Computed values

Zn₃PtO₅ (P6₃/mmc, no. 194) by r²SCAN => mean atomic volume 11.6 A^3/atom